Relaxed structures from a DFT study of the recoil ejection of AlF from the surface of initially bare Al(110), then modified (added F: 1.1 per nm²)

They can include metastable forms, forms that only their symmetry keeps from distorting, and reference structures, such as a clean host or a free molecule. Many lattices were held, and may come from another functional. Learned potentials proposed many of the starting structures, and made any amorphous part.

A slab (64 Al and 1 F atoms), relaxed in r2SCAN with the first 24 atoms held:
65
Lattice="11.281 0 0 0 7.9769 0 0 0 25.7" pbc="T T F"
Al 1.41 1.994 2
Al 4.23 1.994 2
Al 7.051 1.994 2
Al 9.871 1.994 2
Al 1.41 5.983 2
Al 4.23 5.983 2
Al 7.051 5.983 2
Al 9.871 5.983 2
Al 0 0 3.41
Al 2.82 0 3.41
Al 5.641 0 3.41
Al 8.461 0 3.41
Al 0 3.988 3.41
Al 2.82 3.988 3.41
Al 5.641 3.988 3.41
Al 8.461 3.988 3.41
Al 1.41 1.994 4.82
Al 4.23 1.994 4.82
Al 7.051 1.994 4.82
Al 9.871 1.994 4.82
Al 1.41 5.983 4.82
Al 4.23 5.983 4.82
Al 7.051 5.983 4.82
Al 9.871 5.983 4.82
Al 2.816 0 6.246
Al 5.64 0 6.234
Al 8.465 0 6.247
Al 2.814 3.989 6.243
Al 5.641 3.988 6.24
Al 8.466 3.989 6.243
Al 0 0 6.261
Al 0 3.989 6.255
Al 1.405 2 7.738
Al 4.225 1.989 7.72
Al 7.056 1.989 7.72
Al 9.876 2 7.739
Al 1.405 5.977 7.738
Al 4.225 5.989 7.72
Al 7.056 5.989 7.72
Al 9.876 5.977 7.739
Al 2.83 0.001 9.121
Al 5.641 0 9.113
Al 8.451 0.001 9.121
Al 2.805 3.989 9.139
Al 5.64 3.989 9.114
Al 8.476 3.989 9.14
Al 0 0.001 9.172
Al 0 3.989 9.17
Al 1.407 1.965 10.649
Al 4.234 2 10.58
Al 7.047 2 10.58
Al 9.874 1.965 10.649
Al 1.407 6.013 10.648
Al 4.234 5.979 10.58
Al 7.047 5.979 10.58
Al 9.874 6.014 10.649
Al 2.884 0.001 11.868
Al 5.641 0.001 11.87
Al 8.398 0.001 11.869
Al 0 3.99 11.916
Al 2.824 3.99 11.886
Al 5.64 3.99 11.883
Al 8.457 3.99 11.886
Al 0.001 0.001 12.055
F -0.001 0 13.732
